Y₃NbFe₈ in Cm, neutral Nb-on-Fe antisite defect (Nb_Fe) (site 1 of 4), 36-atom cell
functional: DFT-r2SCAN
electronic density of states near the Fermi level (within about 0.4 eV): 0.642 states/eV per atom
spin polarisation near the Fermi level: -21.98 %
M_tot per cell: 40.63 μ_B
largest local magnetic moment (spin contribution): 2.589 μ_B

Nb₃W₂Mo in P4/mmm
functional: WC
electronic density of states near the Fermi level (within about 0.4 eV): 0.726 states/eV per atom

FePdNi₄ in C2/m, (100) surface plane, 15.1 Å film
functional: DFT-PBEsol
electronic density of states near the Fermi level (within about 0.2 eV): 1.046 states/eV per atom
spin polarisation near the Fermi level: -68.55 %
largest local magnetic moment (spin contribution): 2.856 μ_B

LaNiGe₂ in Pnma, (110) surface plane, 9.0 Å film
functional: DFT-PBEsol
electronic density of states near the Fermi level (within about 0.2 eV): 0.555 states/eV per atom

Ti₃Mo₂Pt in P4/mmm, neutral H interstitial defect (Hᵢ), 24-atom cell
functional: DFT-r2SCAN
electronic density of states near the Fermi level (within about 0.4 eV): 0.866 states/eV per atom

TaMnGa₂ in P4/mmm, neutral Ga monovacancy (V_Ga), 32-atom cell, from the pure elements
functional: PET-OMat-S (machine-learned potential)
formation enthalpy: 1.58 eV

B2 DyCd, (110) surface plane, 10.5 Å film
functional: DFT-PBEsol
surface energy σ: 0.77 J/m2

Ga₂TeS, Cd incorporated on the Ga sublattice (Cd_Ga) (next to 1 Ga and 3 Te) in a sheet, 1 in 18
functional: DFT-PBEsol
calculated max. energy gap near EF: 0.690 eV
calculated E_gap (HOMO-LUMO): 0.000 eV

Pd₃Pb₂Te₂ in Pmmn, Mo incorporated on the Pd sublattice (Mo_Pd) (9-fold site), 1 in 12
functional: DFT-r2SCAN
electronic density of states near the Fermi level (within about 0.4 eV): 0.415 states/eV per atom

stannite-type AZTS, Mn incorporated on the Sn sublattice (Mn_Sn), 1 in 4
functional: DFT-r2SCAN
cell length a: 5.485 angstrom
unit-cell edge length c: 11.93 angstrom
average of the 4 shortest interatomic distances from the doping site: 2.283 angstrom
relative change in mean atomic volume: -2.021 %

Ti₅Al₂C₃ in R3̄m, Zn incorporated on the Al sublattice (Zn_Al), 1 in 8
functional: DFT-PBEsol
electronic density of states near the Fermi level (within about 0.4 eV): 0.394 states/eV per atom

GeSi8C3 in Pmm2, neutral Si vacancy (site 1 of 5), 24-atom cell
functional: DFT-r2SCAN
largest host-atom relaxation distance: 0.393 angstrom

Sc5Cu2 in C2/c, neutral Cu-on-Sc antisite (next to 2 Cu), 28-atom cell
functional: OFR2
electronic density of states near the Fermi level (within about 0.4 eV): 0.980 states/eV per atom

Sc₆MnAs₂ in P6̄2m, (101̄0) surface plane, 6.2 Å film
functional: DFT-r2SCAN
work function φ: 3.02 eV

In3GaAs4 in P-4m2, neutral In-on-Ga antisite, 32-atom cell, from the pure elements
functional: DFT-PBEsol
formation enthalpy: 0.13 eV

Ni₃Sn in P6₃/mmc
functional: DFT-r2SCAN
remark: doubtful: the average over energy may be far from the value at the Fermi level itself, and can even change the other way
electronic density of states near the Fermi level (within about 0.4 eV): 0.803 states/eV per atom